Simulation summary

Hf22.6Zr8.4Al2.7O66.2 glass by r²SCAN+rVV10 (remark: a learned potential made the glass; this method failed its lab check; its conductivities tend to be low) → κ_AF at 300 K 0.889 W/(m·K), thermal diffusivity α at 300 K 0.346 mm²/s
Hf–Al–O–N glass (34.5 at.% Hf, 4.7 at.% Al, 30.4 at.% O and 30.4 at.% N) by r²SCAN+rVV10 (remark: a learned potential made the glass; this method failed its lab check; its conductivities tend to be low) → κ_AF at 300 K 0.803 W/(m·K), thermal diffusivity α at 300 K 0.328 mm²/s